First-principles data

Ta2W2Mo [Fmm2] was studied in DFT-PBEsol, where its lattice parameter a equals 3.176 Å, its lattice parameter b equals 4.563 Å, its c lattice constant equals 22.53 Å, its ρ equals 16.79 g/cm3, its mean nearest-neighbour (NN) spacing equals 2.722 Å and its d$_{min}$(Ta–first shell) equals 2.752 Å.